First-principles data

PBEsol+D3(BJ) predicts that HgZn3S4 [Cm] has a volume of 20.1 Å³/atom.
GGA-PBEsol predicts that B₅P₂AsBi₂ [No. 5] has a volume of 14.9 Å³/atom.
r2SCAN+SOC gives RhAl₂ [No. 63] a volume of 14.0 Å³/atom.
PET-OMAD-S (machine-learned potential) gives MgPbP₂O₈ [No. 12] a volume of 12.1 Å³/atom.